Simulation summary

DFT-r2SCAN predicts that Pt at the Σ17 (530)[001] symmetric tilt boundary in bcc Mo (solute swapped for a Mo atom 3.0 Å from the plane of the boundary, one per 0.87 nm² of boundary area) (remark: this method missed its lab check) has an E_seg vs. substitutional solute in bulk Mo (E_seg < 0: segregation favored) of -0.78 eV.